W_Si in orthorhombic beryllium silicon nitride (Pna21) (site fraction 1/16) was studied in r2SCAN meta-GGA, where its cell spin magnetic moment equals 2 μ_B.
Within DFT (PBEsol), Si_Al in ZnCrAlS4 (Imma) (site fraction 1/4) is found to have a cell spin magnetic moment of 11 μ_B and a largest atomic spin magnetic moment of 2.555 μ_B.
Neutral V_Ga (site 4 of 7) in Ga7AlTeSe7 (P3m1) (48-atom supercell) was studied in DFT-LDA (remark: doubtful), where its cell spin magnetic moment equals 0.000 μ_B and its largest atomic spin magnetic moment equals 0.000 μ_B.
A neutral In vacancy (site 2 of 4) in In4Ga2P5As (Pm) (24-atom cell) was studied in HSE06 hybrid DFT (remark: doubtful), where its cell spin magnetic moment equals 0.500 μ_B and its largest atomic spin magnetic moment equals 0.073 μ_B.